DFT results

Calculations on an O atom (bonded to 2 In, 1 Ga and 1 Zn; 2.51 Å from the defect) at an O vacancy holding two H (charge 0; as two H on metals; the missing O was bonded to 2 In, 1 Ga and 1 Zn; nearest metals Ga at 1.7 Å, Zn at 2.0 Å, In at 2.2 Å, In at 2.6 Å and Zn at 3.3 Å) in a-InGaZnO4 cooled at a rate of 3 × 10¹² K/s with LAK on r2SCAN geometries (remark: such values missed their lab check; a learned potential made the glass) yield a quadrupole coupling C_Q of ¹⁷O of 2.07 MHz.